Simulation summary

* monoclinic La2Al7 (C2/m, No. 12): r2SCAN shear modulus of elasticity 54 GPa, modulus of elasticity 129 GPa
* cubic AlTi7N8 (Fm-3m, No. 225): r2SCAN shear modulus of elasticity 194 GPa, modulus of elasticity 476 GPa
* orthorhombic RbCuHfSe3 (Cmcm, No. 63): r2SCAN shear modulus of elasticity 25 GPa, modulus of elasticity 61 GPa
* stannite-type CZGeS: r2SCAN+rVV10 shear modulus of elasticity 37 GPa, modulus of elasticity 96 GPa
* monoclinic CaGe3Se4 (Pm, No. 6): r2SCAN+rVV10 shear modulus of elasticity 22 GPa, modulus of elasticity 56 GPa
* Ti2GeN (P63/mmc): r2SCAN shear modulus of elasticity 93 GPa, modulus of elasticity 239 GPa
* orthorhombic dicobalt trioxide (Co2O3) (Pbcn, No. 60): r2SCAN shear modulus of elasticity 179 GPa, modulus of elasticity 444 GPa
* rhombohedral Sc3S2 (R-3m, No. 166): r2SCAN+rVV10 shear modulus of elasticity 48 GPa, modulus of elasticity 122 GPa
* orthorhombic Mg4CoCu3 (Pmm2, No. 25): r2SCAN shear modulus of elasticity 33 GPa, modulus of elasticity 85 GPa
* orthorhombic Sr3As4 (Fdd2, No. 43): r2SCAN shear modulus of elasticity 25 GPa, modulus of elasticity 62 GPa
* ZrSn2O6 (P-31m): r2SCAN+rVV10 shear modulus of elasticity 102 GPa, modulus of elasticity 263 GPa
* ScZr2In (I4/mmm): r2SCAN+rVV10 shear modulus of elasticity 47 GPa, modulus of elasticity 120 GPa